Simulation summary

Rh4ScSi2 (Pnma) by r2SCAN → shear modulus 79 GPa, Young's modulus 212 GPa
Y5Ga2Sb (I4/mcm) by r2SCAN → volume 26.5 Å³/atom
O4SnTi (Cmmm), substitutional vanadium on the titanium site by the study of a defect (r2SCAN, against HSE06's band edges) → defect's formation energy in mid-gap, under the growth that favours it 0.00 eV
GaRhZr4 (I422) by r2SCAN → bulk modulus 126 GPa